Relaxed structures from a DFT study of O3 adsorbed on Ir(211) precovered with 9.1 O per nm²

They can include metastable forms and reference structures, such as a clean host or a free molecule. Learned potentials proposed many of the starting structures, and made any amorphous part.

A slab (Ir72O13), relaxed in rev-vdW-DF2 with the first 36 atoms held:
85
Lattice="10.5678 0 0 -2.1136 10.3543 0 0 0 25" pbc="T T F"
Ir 9.511 0.863 6
Ir 7.397 2.589 6
Ir 5.284 4.314 6
Ir 3.17 6.04 6
Ir 1.057 7.766 6
Ir -1.057 9.492 6
Ir 3.523 0 6.788
Ir 1.409 1.726 6.788
Ir -0.705 3.451 6.788
Ir 7.75 5.177 6.788
Ir 5.636 6.903 6.788
Ir 3.523 8.629 6.788
Ir 5.988 0.863 7.575
Ir 3.875 2.589 7.575
Ir 1.761 4.314 7.575
Ir -0.352 6.04 7.575
Ir 8.102 7.766 7.575
Ir 5.988 9.492 7.575
Ir 0 0 8.363
Ir 8.454 1.726 8.363
Ir 6.341 3.451 8.363
Ir 4.227 5.177 8.363
Ir 2.114 6.903 8.363
Ir 0 8.629 8.363
Ir 2.466 0.863 9.151
Ir 0.352 2.589 9.151
Ir 8.806 4.314 9.151
Ir 6.693 6.04 9.151
Ir 4.579 7.766 9.151
Ir 2.466 9.492 9.151
Ir 7.045 0 9.938
Ir 4.932 1.726 9.938
Ir 2.818 3.451 9.938
Ir 0.705 5.177 9.938
Ir -1.409 6.903 9.938
Ir 7.045 8.629 9.938
Ir 9.504 0.842 10.732
Ir 7.397 2.589 10.717
Ir 5.276 4.308 10.708
Ir 3.168 6.02 10.691
Ir 1.033 7.77 10.706
Ir -1.081 9.476 10.733
Ir -0.698 3.463 11.435
Ir 1.402 1.697 11.493
Ir 7.752 5.177 11.477
Ir 5.62 6.905 11.481
Ir 3.496 8.627 11.495
Ir 1.414 10.345 11.463
Ir 5.992 0.885 12.274
Ir 3.878 2.597 12.297
Ir 1.761 4.316 12.273
Ir -0.356 6.034 12.329
Ir 8.103 7.717 12.327
Ir 5.953 9.522 12.274
Ir 2.08 6.875 13.014
Ir 0.023 0.035 13.133
Ir 6.303 3.404 13.116
Ir 4.163 5.158 13.126
Ir -0.014 8.608 13.145
Ir 8.445 1.697 13.167
Ir 2.496 0.882 13.79
Ir 0.375 2.629 13.774
Ir 8.86 4.321 13.89
Ir 6.672 6.092 13.852
Ir 4.551 7.806 13.861
Ir 2.39 9.405 13.899
Ir 0.868 5.195 14.635
Ir 7.029 8.655 14.643
Ir 4.888 10.314 14.57
Ir 4.902 1.807 14.67
Ir 2.801 3.399 14.695
Ir 9.079 6.924 14.686
O 7.047 4.323 14.787
O 4.867 6.039 14.831
O 9.233 2.543 14.876
O 0.582 9.546 14.892
O 8.238 10.101 15.054
O 3.652 8.808 15.39
O 0.074 6.557 15.745
O 6.374 1.251 15.826
O 2.024 4.585 16.03
O 3.981 2.731 16.078
O 6.598 8.335 16.501
O 8.215 6.614 16.55
O 7.739 7.641 17.237

A slab (Ir72O13), relaxed in rev-vdW-DF2 with the first 36 atoms held:
85
Lattice="10.5678 0 0 -2.1136 10.3543 0 0 0 25" pbc="T T F"
Ir 9.511 0.863 6
Ir 7.397 2.589 6
Ir 5.284 4.314 6
Ir 3.17 6.04 6
Ir 1.057 7.766 6
Ir -1.057 9.492 6
Ir 3.523 0 6.788
Ir 1.409 1.726 6.788
Ir -0.705 3.451 6.788
Ir 7.75 5.177 6.788
Ir 5.636 6.903 6.788
Ir 3.523 8.629 6.788
Ir 5.988 0.863 7.575
Ir 3.875 2.589 7.575
Ir 1.761 4.314 7.575
Ir -0.352 6.04 7.575
Ir 8.102 7.766 7.575
Ir 5.988 9.492 7.575
Ir 0 0 8.363
Ir 8.454 1.726 8.363
Ir 6.341 3.451 8.363
Ir 4.227 5.177 8.363
Ir 2.114 6.903 8.363
Ir 0 8.629 8.363
Ir 2.466 0.863 9.151
Ir 0.352 2.589 9.151
Ir 8.806 4.314 9.151
Ir 6.693 6.04 9.151
Ir 4.579 7.766 9.151
Ir 2.466 9.492 9.151
Ir 7.045 0 9.938
Ir 4.932 1.726 9.938
Ir 2.818 3.451 9.938
Ir 0.705 5.177 9.938
Ir -1.409 6.903 9.938
Ir 7.045 8.629 9.938
Ir 9.491 0.854 10.713
Ir 7.395 2.569 10.703
Ir 5.258 4.306 10.705
Ir 3.163 6.027 10.734
Ir 1.049 7.749 10.715
Ir -1.063 9.477 10.694
Ir 3.523 8.629 11.44
Ir 3.513 0.002 11.489
Ir 1.391 1.711 11.482
Ir 9.863 3.446 11.496
Ir 7.746 5.158 11.493
Ir 5.644 6.907 11.473
Ir 5.983 0.87 12.297
Ir 3.877 2.598 12.278
Ir 1.765 4.33 12.305
Ir -0.335 6.05 12.299
Ir 8.108 7.766 12.279
Ir 5.974 9.479 12.306
Ir 6.317 3.431 13.046
Ir 8.432 1.699 13.134
Ir 4.207 5.129 13.144
Ir 2.07 6.896 13.121
Ir -0.026 8.642 13.069
Ir 8.455 10.315 13.054
Ir 2.465 0.814 13.836
Ir 2.441 9.528 13.788
Ir 0.349 2.551 13.856
Ir 8.781 4.305 13.876
Ir 6.725 6.032 13.867
Ir 4.594 7.769 13.861
Ir -1.397 6.989 14.641
Ir 4.99 1.734 14.668
Ir 2.833 3.413 14.653
Ir 7.075 8.767 14.68
Ir 4.947 10.352 14.669
Ir 0.707 5.222 14.813
O 4.941 6 14.842
O 2.76 7.837 14.829
O 9.132 2.547 14.859
O 1.584 1.815 15.344
O 7.885 5.335 15.374
O 2.361 4.935 15.767
O 0.167 6.809 15.775
O 4.271 2.986 15.908
O 8.425 8.257 15.924
O 6.227 1.119 16.003
O 6.159 9.744 16.055
O -0.067 4.268 16.467
O 0.352 4.689 17.564

A slab (Ir72O13), relaxed in rev-vdW-DF2 with the first 36 atoms held:
85
Lattice="10.5678 0 0 -2.1136 10.3543 0 0 0 25" pbc="T T F"
Ir 9.511 0.863 6
Ir 7.397 2.589 6
Ir 5.284 4.314 6
Ir 3.17 6.04 6
Ir 1.057 7.766 6
Ir -1.057 9.492 6
Ir 3.523 0 6.788
Ir 1.409 1.726 6.788
Ir -0.705 3.451 6.788
Ir 7.75 5.177 6.788
Ir 5.636 6.903 6.788
Ir 3.523 8.629 6.788
Ir 5.988 0.863 7.575
Ir 3.875 2.589 7.575
Ir 1.761 4.314 7.575
Ir -0.352 6.04 7.575
Ir 8.102 7.766 7.575
Ir 5.988 9.492 7.575
Ir 0 0 8.363
Ir 8.454 1.726 8.363
Ir 6.341 3.451 8.363
Ir 4.227 5.177 8.363
Ir 2.114 6.903 8.363
Ir 0 8.629 8.363
Ir 2.466 0.863 9.151
Ir 0.352 2.589 9.151
Ir 8.806 4.314 9.151
Ir 6.693 6.04 9.151
Ir 4.579 7.766 9.151
Ir 2.466 9.492 9.151
Ir 7.045 0 9.938
Ir 4.932 1.726 9.938
Ir 2.818 3.451 9.938
Ir 0.705 5.177 9.938
Ir -1.409 6.903 9.938
Ir 7.045 8.629 9.938
Ir 9.493 0.854 10.7
Ir 7.396 2.57 10.705
Ir 5.262 4.304 10.698
Ir 3.161 6.026 10.717
Ir 1.047 7.753 10.73
Ir -1.06 9.473 10.703
Ir 3.528 0.004 11.45
Ir 3.529 8.634 11.445
Ir 1.385 1.713 11.482
Ir 9.85 3.455 11.475
Ir 7.746 5.159 11.489
Ir 5.636 6.886 11.493
Ir 5.983 0.859 12.304
Ir 3.865 2.589 12.29
Ir 1.765 4.331 12.328
Ir -0.338 6.051 12.293
Ir 8.112 7.773 12.285
Ir 5.978 9.479 12.306
Ir 6.314 3.422 13.042
Ir 8.442 1.703 13.133
Ir 4.222 5.142 13.106
Ir 2.073 6.867 13.119
Ir -0.046 8.595 13.145
Ir 8.448 10.342 13.05
Ir 2.444 0.897 13.797
Ir 0.391 2.56 13.796
Ir 8.768 4.284 13.859
Ir 6.745 6.009 13.857
Ir 4.596 7.806 13.877
Ir 2.478 9.508 13.868
Ir 7.06 0.028 14.68
Ir 4.995 1.795 14.679
Ir 2.842 3.401 14.659
Ir 9.147 6.914 14.663
Ir 7.076 8.777 14.677
O 9.234 2.521 14.846
Ir 0.733 5.167 14.814
O 4.966 6.037 14.811
O 2.799 7.74 14.821
O 0.651 9.58 14.834
O 7.898 5.329 15.391
O 2.392 4.886 15.794
O 0.139 6.724 15.795
O 8.425 8.241 15.907
O 6.231 1.159 16.007
O 4.153 2.913 15.994
O 6.212 9.825 16.037
O -0.036 4.172 16.452
O 0.365 4.587 17.559

A slab (Ir72O13), relaxed in rev-vdW-DF2 with the first 36 atoms held:
85
Lattice="10.5678 0 0 -2.1136 10.3543 0 0 0 25" pbc="T T F"
Ir 9.511 0.863 6
Ir 7.397 2.589 6
Ir 5.284 4.314 6
Ir 3.17 6.04 6
Ir 1.057 7.766 6
Ir -1.057 9.492 6
Ir 3.523 0 6.788
Ir 1.409 1.726 6.788
Ir -0.705 3.451 6.788
Ir 7.75 5.177 6.788
Ir 5.636 6.903 6.788
Ir 3.523 8.629 6.788
Ir 5.988 0.863 7.575
Ir 3.875 2.589 7.575
Ir 1.761 4.314 7.575
Ir -0.352 6.04 7.575
Ir 8.102 7.766 7.575
Ir 5.988 9.492 7.575
Ir 0 0 8.363
Ir 8.454 1.726 8.363
Ir 6.341 3.451 8.363
Ir 4.227 5.177 8.363
Ir 2.114 6.903 8.363
Ir 0 8.629 8.363
Ir 2.466 0.863 9.151
Ir 0.352 2.589 9.151
Ir 8.806 4.314 9.151
Ir 6.693 6.04 9.151
Ir 4.579 7.766 9.151
Ir 2.466 9.492 9.151
Ir 7.045 0 9.938
Ir 4.932 1.726 9.938
Ir 2.818 3.451 9.938
Ir 0.705 5.177 9.938
Ir -1.409 6.903 9.938
Ir 7.045 8.629 9.938
Ir 9.501 0.843 10.729
Ir 7.397 2.586 10.718
Ir 5.28 4.302 10.714
Ir 3.168 6.021 10.695
Ir 1.044 7.757 10.684
Ir -1.08 9.473 10.715
Ir -0.696 3.46 11.437
Ir 1.415 1.697 11.489
Ir 7.76 5.194 11.458
Ir 5.621 6.901 11.487
Ir 3.491 8.63 11.496
Ir 1.407 10.334 11.487
Ir 6 0.891 12.258
Ir 3.893 2.603 12.28
Ir 1.76 4.313 12.278
Ir -0.367 6.027 12.331
Ir 5.993 9.512 12.311
Ir 8.099 7.741 12.361
Ir 2.074 6.894 13.013
Ir -0.019 8.616 13.046
Ir 0.063 0.028 13.069
Ir 4.164 5.134 13.111
Ir 8.44 1.677 13.161
Ir 6.302 3.394 13.178
Ir 2.463 0.871 13.816
Ir 0.397 2.618 13.773
Ir 4.537 7.8 13.823
Ir 8.835 4.302 13.892
Ir 6.707 6.051 13.863
Ir 2.342 9.385 13.911
Ir 0.861 5.206 14.628
Ir 4.859 10.3 14.569
Ir 4.915 1.76 14.688
Ir 2.788 3.448 14.685
Ir 9.157 6.906 14.681
O 4.868 6.022 14.781
O 9.251 2.522 14.852
O 7.045 4.298 14.852
Ir 6.956 8.585 14.855
O 8.175 9.994 14.974
O 3.545 0.173 15.34
O 3.634 8.785 15.372
O 0.214 6.675 15.699
O 6.438 1.26 15.83
O 4.106 2.972 15.976
O 1.966 4.571 16.055
O 6.258 7.924 16.349
O 8.565 6.828 16.668
O 7.396 6.504 17.03

A slab (Ir72O13), relaxed in rev-vdW-DF2 with the first 36 atoms held:
85
Lattice="10.5678 0 0 -2.1136 10.3543 0 0 0 25" pbc="T T F"
Ir 9.511 0.863 6
Ir 7.397 2.589 6
Ir 5.284 4.314 6
Ir 3.17 6.04 6
Ir 1.057 7.766 6
Ir -1.057 9.492 6
Ir 3.523 0 6.788
Ir 1.409 1.726 6.788
Ir -0.705 3.451 6.788
Ir 7.75 5.177 6.788
Ir 5.636 6.903 6.788
Ir 3.523 8.629 6.788
Ir 5.988 0.863 7.575
Ir 3.875 2.589 7.575
Ir 1.761 4.314 7.575
Ir -0.352 6.04 7.575
Ir 8.102 7.766 7.575
Ir 5.988 9.492 7.575
Ir 0 0 8.363
Ir 8.454 1.726 8.363
Ir 6.341 3.451 8.363
Ir 4.227 5.177 8.363
Ir 2.114 6.903 8.363
Ir 0 8.629 8.363
Ir 2.466 0.863 9.151
Ir 0.352 2.589 9.151
Ir 8.806 4.314 9.151
Ir 6.693 6.04 9.151
Ir 4.579 7.766 9.151
Ir 2.466 9.492 9.151
Ir 7.045 0 9.938
Ir 4.932 1.726 9.938
Ir 2.818 3.451 9.938
Ir 0.705 5.177 9.938
Ir -1.409 6.903 9.938
Ir 7.045 8.629 9.938
Ir 9.5 0.849 10.722
Ir 7.398 2.573 10.698
Ir 5.261 4.303 10.695
Ir 3.161 6.027 10.727
Ir 1.053 7.746 10.705
Ir -1.071 9.482 10.703
Ir 1.397 1.723 11.449
Ir 3.532 8.625 11.442
Ir -0.705 3.45 11.489
Ir 7.741 5.168 11.489
Ir 5.627 6.887 11.49
Ir 1.407 10.347 11.48
Ir 5.991 0.869 12.296
Ir 3.87 2.582 12.293
Ir -0.338 6.046 12.284
Ir 8.109 7.778 12.287
Ir 5.983 9.487 12.307
Ir 1.756 4.327 12.354
Ir 6.32 3.435 13.042
Ir 8.409 1.701 13.12
Ir 4.218 5.136 13.107
Ir 2.068 6.897 13.124
Ir -0.009 8.608 13.055
Ir 8.459 10.304 13.141
Ir 2.516 0.847 13.799
Ir 2.445 9.515 13.789
Ir 0.388 2.587 13.865
Ir 8.784 4.33 13.861
Ir 6.737 6.03 13.87
Ir 4.578 7.778 13.865
Ir -1.377 6.972 14.644
Ir 4.942 1.75 14.668
Ir 2.898 3.405 14.657
Ir 7.003 8.703 14.683
Ir 4.939 10.345 14.671
O 0.8 0.812 14.849
O 9.134 2.575 14.812
Ir 0.684 5.223 14.81
O 4.935 6.003 14.819
O 2.751 7.828 14.841
O 7.891 5.338 15.384
O 2.344 4.87 15.77
O 0.184 6.814 15.79
O 6.259 1.199 15.949
O 8.412 8.254 15.89
O 4.139 2.862 16.031
O 6.091 9.672 16.077
O -0.102 4.272 16.472
O 0.346 4.657 17.57

A slab (Ir72O13), relaxed in rev-vdW-DF2 with the first 36 atoms held:
85
Lattice="10.5678 0 0 -2.1136 10.3543 0 0 0 25" pbc="T T F"
Ir 9.511 0.863 6
Ir 7.397 2.589 6
Ir 5.284 4.314 6
Ir 3.17 6.04 6
Ir 1.057 7.766 6
Ir -1.057 9.492 6
Ir 3.523 0 6.788
Ir 1.409 1.726 6.788
Ir -0.705 3.451 6.788
Ir 7.75 5.177 6.788
Ir 5.636 6.903 6.788
Ir 3.523 8.629 6.788
Ir 5.988 0.863 7.575
Ir 3.875 2.589 7.575
Ir 1.761 4.314 7.575
Ir -0.352 6.04 7.575
Ir 8.102 7.766 7.575
Ir 5.988 9.492 7.575
Ir 0 0 8.363
Ir 8.454 1.726 8.363
Ir 6.341 3.451 8.363
Ir 4.227 5.177 8.363
Ir 2.114 6.903 8.363
Ir 0 8.629 8.363
Ir 2.466 0.863 9.151
Ir 0.352 2.589 9.151
Ir 8.806 4.314 9.151
Ir 6.693 6.04 9.151
Ir 4.579 7.766 9.151
Ir 2.466 9.492 9.151
Ir 7.045 0 9.938
Ir 4.932 1.726 9.938
Ir 2.818 3.451 9.938
Ir 0.705 5.177 9.938
Ir -1.409 6.903 9.938
Ir 7.045 8.629 9.938
Ir 9.504 0.851 10.723
Ir 7.392 2.571 10.701
Ir 5.275 4.301 10.686
Ir 3.15 6.031 10.708
Ir 1.051 7.746 10.708
Ir -1.074 9.483 10.709
Ir 1.412 1.736 11.445
Ir 9.85 3.443 11.486
Ir 7.733 5.181 11.504
Ir 5.625 6.889 11.513
Ir 3.528 8.606 11.47
Ir 1.416 10.339 11.477
Ir 5.99 0.862 12.298
Ir 3.878 2.581 12.285
Ir 1.752 4.311 12.305
Ir -0.363 6.044 12.331
Ir 8.113 7.778 12.289
Ir 6.006 9.503 12.288
Ir 6.306 3.449 13.024
Ir 4.218 5.139 13.049
Ir 8.411 1.687 13.129
Ir 2.106 6.892 13.123
Ir -0.001 8.624 13.051
Ir 8.448 10.303 13.161
Ir 2.51 0.848 13.791
Ir 2.455 9.53 13.805
Ir 0.395 2.612 13.861
Ir 8.773 4.357 13.896
Ir 6.66 5.976 13.925
Ir 4.578 7.721 13.851
Ir 7.018 0.059 14.685
Ir 4.942 1.74 14.661
Ir 2.882 3.528 14.677
Ir 0.814 5.165 14.665
Ir -1.319 7.004 14.722
Ir 7.036 8.654 14.664
O 9.164 2.583 14.807
O 0.804 0.841 14.85
O 2.759 7.84 14.853
O 7.382 4.707 15.269
O 5.758 7.08 15.374
O 0.236 6.595 15.81
O 8.566 8.429 15.831
O 6.242 9.906 15.941
O 6.159 1.145 16.029
O 4.188 2.946 15.96
O 1.975 4.52 16.067
O 8.38 5.996 16.673
O 9.178 5.396 17.381

A slab (Ir72O13), relaxed in rev-vdW-DF2 with the first 36 atoms held:
85
Lattice="10.5678 0 0 -2.1136 10.3543 0 0 0 25" pbc="T T F"
Ir 9.511 0.863 6
Ir 7.398 2.589 6
Ir 5.284 4.314 6
Ir 3.17 6.04 6
Ir 1.057 7.766 6
Ir -1.057 9.492 6
Ir 3.523 0 6.788
Ir 1.409 1.726 6.788
Ir -0.704 3.451 6.788
Ir 7.75 5.177 6.788
Ir 5.636 6.903 6.788
Ir 3.523 8.629 6.788
Ir 5.988 0.863 7.575
Ir 3.875 2.589 7.575
Ir 1.761 4.314 7.575
Ir -0.352 6.04 7.575
Ir 8.102 7.766 7.575
Ir 5.988 9.492 7.575
Ir 0 0 8.363
Ir 8.454 1.726 8.363
Ir 6.341 3.451 8.363
Ir 4.227 5.177 8.363
Ir 2.114 6.903 8.363
Ir 0 8.629 8.363
Ir 2.466 0.863 9.151
Ir 0.352 2.589 9.151
Ir 8.806 4.314 9.151
Ir 6.693 6.04 9.151
Ir 4.579 7.766 9.151
Ir 2.466 9.492 9.151
Ir 7.045 0 9.938
Ir 4.932 1.726 9.938
Ir 2.818 3.451 9.938
Ir 0.704 5.177 9.938
Ir -1.409 6.903 9.938
Ir 7.045 8.629 9.938
Ir 9.505 0.855 10.717
Ir 7.377 2.582 10.715
Ir 5.275 4.3 10.688
Ir 3.164 6.019 10.726
Ir 1.057 7.748 10.693
Ir -1.069 9.499 10.694
Ir 1.408 1.742 11.433
Ir 9.847 3.443 11.496
Ir 5.623 6.883 11.521
Ir 3.531 8.604 11.465
Ir 1.404 10.328 11.482
Ir 7.723 5.17 11.554
Ir 5.975 0.848 12.292
Ir 3.864 2.568 12.293
Ir 1.746 4.3 12.298
Ir -0.352 6.051 12.289
Ir 8.124 7.802 12.287
Ir 6.004 9.5 12.28
Ir 0.014 8.631 13.036
Ir 8.404 1.684 13.089
Ir 6.349 3.34 13.082
Ir 4.112 5.168 13.092
Ir 2.105 6.896 13.13
Ir 8.452 10.335 13.157
Ir 2.483 0.842 13.779
Ir 2.451 9.5 13.797
Ir 0.385 2.584 13.854
Ir 8.809 4.403 13.91
Ir 4.554 7.758 13.883
Ir 6.875 6.221 14.014
O 5.624 4.715 14.356
Ir 7.016 0.08 14.675
Ir 4.907 1.65 14.671
Ir 2.772 3.477 14.675
Ir 0.76 5.202 14.682
Ir -1.194 7.036 14.662
Ir 7.043 8.773 14.682
O 9.123 2.595 14.758
O 0.784 0.823 14.876
O 2.74 7.811 14.884
O 5.793 7.221 15.41
O 7.874 4.833 15.804
O 8.546 8.296 15.841
O 4.087 2.854 15.933
O 6.309 10.039 15.933
O 0.026 6.436 15.998
O 6.077 1.041 16.07
O 1.875 4.447 16.077
O 7.169 3.935 16.34

A slab (Ir72O13), relaxed in rev-vdW-DF2 with the first 36 atoms held:
85
Lattice="10.5678 0 0 -2.1136 10.3543 0 0 0 25" pbc="T T F"
Ir 9.511 0.863 6
Ir 7.397 2.589 6
Ir 5.284 4.314 6
Ir 3.17 6.04 6
Ir 1.057 7.766 6
Ir -1.057 9.492 6
Ir 3.523 0 6.788
Ir 1.409 1.726 6.788
Ir -0.705 3.451 6.788
Ir 7.75 5.177 6.788
Ir 5.636 6.903 6.788
Ir 3.523 8.629 6.788
Ir 5.988 0.863 7.575
Ir 3.875 2.589 7.575
Ir 1.761 4.314 7.575
Ir -0.352 6.04 7.575
Ir 8.102 7.766 7.575
Ir 5.988 9.492 7.575
Ir 0 0 8.363
Ir 8.454 1.726 8.363
Ir 6.341 3.451 8.363
Ir 4.227 5.177 8.363
Ir 2.114 6.903 8.363
Ir 0 8.629 8.363
Ir 2.466 0.863 9.151
Ir 0.352 2.589 9.151
Ir 8.806 4.314 9.151
Ir 6.693 6.04 9.151
Ir 4.579 7.766 9.151
Ir 2.466 9.492 9.151
Ir 7.045 0 9.938
Ir 4.932 1.726 9.938
Ir 2.818 3.451 9.938
Ir 0.705 5.177 9.938
Ir -1.409 6.903 9.938
Ir 7.045 8.629 9.938
Ir 9.499 0.852 10.71
Ir 7.387 2.57 10.722
Ir 5.277 4.3 10.72
Ir 3.167 6.031 10.715
Ir 1.055 7.763 10.71
Ir -1.063 9.477 10.714
Ir 3.533 0.014 11.432
Ir 1.393 1.712 11.481
Ir 9.855 3.458 11.461
Ir 7.753 5.168 11.477
Ir 5.635 6.877 11.489
Ir 3.523 8.622 11.468
Ir 5.988 0.835 12.306
Ir 3.844 2.587 12.273
Ir 1.75 4.302 12.312
Ir -0.323 6.049 12.255
Ir 8.118 7.784 12.293
Ir 5.994 9.481 12.313
Ir 8.436 1.713 13.108
Ir 6.384 3.494 13.077
Ir 4.193 5.102 13.123
Ir 2.098 6.859 13.104
Ir -0.032 8.581 13.148
Ir 8.401 10.295 13.112
Ir 2.512 0.836 13.832
Ir 0.326 2.646 13.876
Ir 8.819 4.281 13.887
Ir 6.761 6.075 13.862
Ir 4.66 7.791 13.9
Ir 2.477 9.572 13.915
Ir 4.884 1.73 14.648
Ir 9.161 6.861 14.57
Ir 4.904 10.352 14.617
Ir 2.784 3.401 14.718
Ir 0.817 5.174 14.685
Ir 7.069 8.629 14.661
O 0.72 0.886 14.757
O 4.924 5.953 14.794
O 2.829 7.768 14.775
O 9.098 2.532 14.866
O 0.68 9.432 14.858
O 6.162 3.119 14.989
O 7.936 5.356 15.379
O 0.012 6.541 15.817
O 3.808 2.48 16.085
O 1.983 4.531 16.075
O 7.429 8.93 16.336
O 7.342 0.586 16.416
O 8.439 0.692 17.032

A slab (Ir72O10), relaxed in rev-vdW-DF2 with the first 36 atoms held:
82
Lattice="10.5678 0 0 -2.1136 10.3543 0 0 0 25" pbc="T T F"
Ir 9.511 0.863 6
Ir 7.397 2.589 6
Ir 5.284 4.314 6
Ir 3.17 6.04 6
Ir 1.057 7.766 6
Ir -1.057 9.492 6
Ir 3.523 0 6.788
Ir 1.409 1.726 6.788
Ir -0.705 3.451 6.788
Ir 7.75 5.177 6.788
Ir 5.636 6.903 6.788
Ir 3.523 8.629 6.788
Ir 5.988 0.863 7.575
Ir 3.875 2.589 7.575
Ir 1.761 4.314 7.575
Ir -0.352 6.04 7.575
Ir 8.102 7.766 7.575
Ir 5.988 9.492 7.575
Ir 0 0 8.363
Ir 8.454 1.726 8.363
Ir 6.341 3.451 8.363
Ir 4.227 5.177 8.363
Ir 2.114 6.903 8.363
Ir 0 8.629 8.363
Ir 2.466 0.863 9.151
Ir 0.352 2.589 9.151
Ir 8.806 4.314 9.151
Ir 6.693 6.04 9.151
Ir 4.579 7.766 9.151
Ir 2.466 9.492 9.151
Ir 7.045 0 9.938
Ir 4.932 1.726 9.938
Ir 2.818 3.451 9.938
Ir 0.705 5.177 9.938
Ir -1.409 6.903 9.938
Ir 7.045 8.629 9.938
Ir 9.503 0.842 10.73
Ir 7.393 2.584 10.723
Ir 5.274 4.305 10.711
Ir 3.17 6.023 10.698
Ir 1.038 7.767 10.705
Ir -1.079 9.48 10.721
Ir -0.693 3.453 11.432
Ir 1.401 1.69 11.497
Ir 7.75 5.166 11.468
Ir 5.622 6.897 11.489
Ir 3.498 8.62 11.498
Ir 1.415 10.341 11.465
Ir 5.982 0.884 12.277
Ir 3.875 2.599 12.299
Ir 1.773 4.313 12.284
Ir -0.35 6.013 12.271
Ir 8.119 7.728 12.28
Ir 5.952 9.518 12.262
Ir 2.073 6.869 13.032
Ir 0.046 0.06 13.149
Ir 6.306 3.398 13.12
Ir 4.176 5.164 13.124
Ir -0.008 8.617 13.136
Ir 8.438 1.677 13.165
Ir 2.501 0.887 13.798
Ir 0.372 2.625 13.774
Ir 8.847 4.286 13.892
Ir 6.741 6.094 13.913
Ir 4.582 7.804 13.887
Ir 2.404 9.398 13.897
Ir 7.048 8.607 14.543
Ir 9.158 6.855 14.576
Ir 4.909 10.291 14.579
Ir 4.888 1.814 14.669
Ir 2.789 3.422 14.689
Ir 0.788 5.257 14.672
O 7.022 4.287 14.807
O 4.884 6.003 14.822
O 9.232 2.519 14.874
O 0.594 9.547 14.894
O 8.192 10.029 15.075
O 3.653 8.797 15.403
O 6.363 1.231 15.816
O 2.012 4.628 15.999
O -0.213 6.413 15.954
O 3.965 2.746 16.078
